First-principles data

Within r2SCAN+rVV10, Be3SiPS2Cl3 [Pna21] is found to have a formation energy of -1.19 eV per atom.
Within DFT (r2SCAN), CoV3N4(10-11) surface [P63/mmc] is found to have a surface energy of 2.76 J/m².